Simulation summary

thermal atomic layer deposition of NbSi$_{2}$ from NbF$_{5}$ followed by SiH$_{3}$CH$_{3}$ on the Si-terminated NbSi$_{2}$(10$\bar{1}$2) surface, doses: 10 Pa for 2 s then 100 Pa for 10 s, with 5 s purges; a mean-field microkinetic model on RPBE//rev-vdW-DF2 (worse than guessing on published processes) (remark: this model missed its lab check; saturation is unsure, as dense layers rebuild the surface; no growth of NbSi2, with solid Nb6C5 favoured; that may be false, as this functional puts deposition too far uphill); net Nb atom uptake per ALD cycle at 100 °C: 0.00 atoms/nm²; net Si atom uptake per ALD cycle at 100 °C: 0.00 atoms/nm²; net Nb atom uptake per ALD cycle at 200 °C: 0.00 atoms/nm²; net Si atom uptake per ALD cycle at 200 °C: 0.00 atoms/nm²